{"compound": "Sr2AsF", "space_group": "P4/mmm", "system": "Se substituting for As, under -3% of biaxial strain in the (001) plane (on the ordered crystal's own axes), 1 in 8", "method": "PBE+D3(BJ)", "calculated widest gap in the density of states around E_F [eV]": 0.267, "calculated highest occupied to lowest unoccupied eigenvalue gap [eV]": 0.000}
{"compound": "ZrSnS4", "space_group": "P2/m", "method": "SevenNet-0+D3(BJ) (machine-learned potential)", "volume per atom [Å³/atom]": 22}
{"compound": "orthorhombic tridymite (SiO2)", "space_group": "C2221", "system": "(1 1 0) surface, 13.2 Å thick", "method": "PBE", "ionization potential [eV]": 6.5, "experiment": "SiO2 (amorphous): ionisation energy 9.4 eV"}
{"compound": "Au2Ni3Sn2", "space_group": "C2/m", "system": "(0 0 1) surface, 15.1 Å thick", "method": "PBE", "D(E) averaged from about 0.2 eV below to about 0.2 eV above E_F [states/eV per atom]": 0.730}